Compound  Symmetry  System  Method  Remark  Harmonic mean of the directional hole effective masses [mₑ]
NaCu2InTiSe4  P-42m, tetragonal  at the lattice parameters of Cu2AgInTiSe4  TPSS  doubtful  1.550
CI3F  Pnma, orthorhombic  at 1.5 gigapascals  r²SCAN+D3(BJ)  doubtful  0.982
C2N4O4Se3  C2/c, monoclinic  -  LDA  doubtful  3.086
CuAlSSe  Pc, monoclinic  P1 ordering, 50% unlike pairs  AM05  -  0.640